DFT results

crystal & space group & method & volume [Å³/atom] \\
\hline
Ga2 S1 Se1 & Cm, #8 & PBE+D3(BJ) & 23.2 \\